| Compound | Symmetry | System | Method | Result |
|---|---|---|---|---|
| Rb3ReO5 | P21/c | - | r2SCAN | ρ_calc 4.37 g/cm³; E_hull (compound itself excluded from the hull) 25 meV atom⁻¹; cohesive energy of the solid 4.61 eV atom⁻¹ |
| Gd5Ti2TaO14 | P1 | - | HSE06, on the structure from r2SCAN, of the electrons alone, at long wavelengths | index of refraction 2.113; refractive index anisotropy (Δn) 0.035 |
| MnCoSi4(110) | C2/m | non-spin-polarized | r2SCAN | surface energy σ 1.70 J/m^2 |
| FeCoGe2(102) | P21 | - | r2SCAN | surface energy σ 1.22 J/m^2 |
| cubic spinel zinc thioaluminate | - | - | HSE06 | E_form -1.18 eV atom⁻¹ |
| Li2AuTaTe4 | Pma2 | - | r2SCAN | magnetic moment per atom 0.00 μB/atom |
| Ti3Nb2CN4 | R-3m | - | isotropic Eliashberg theory in r2SCAN | isotropic Eliashberg Tc 19.3 K |
| TiB4 | Immm | - | PBEsol | ρ_calc 3.59 g/cm³; E_hull (compound itself excluded from the hull) 410 meV atom⁻¹; DOS(EF) 0.26 per eV per atom |